According to PBEsol, Ti2HfMoSi4 in Pmm2, orthorhombic (remark: doubtful: it includes the strain energy of another functional's geometry) has an E_form of -0.46 eV per atom. According to r²SCAN, Ti3Mo in Fm-3m, cubic (remark: doubtful) has a cell volume per atom of 16.6 Å³ per atom. At the PBEsol level, NaCl-type SnSb (+2.4% biaxial strain in the (001) plane, other dimensions held) shows a lowest ω_opt(Γ) (< 0 if imaginary) of 47.50 cm^-1. According to MACE-MPA-0 (machine-learned potential), Pd5NiGe3 in Amm2, orthorhombic (+2.4% uniaxial strain along [010]) has a strain-induced change in total energy of 2.593 meV atom⁻¹ and a stress along the uniaxial loading direction (positive for tension) of 2.190 GPa.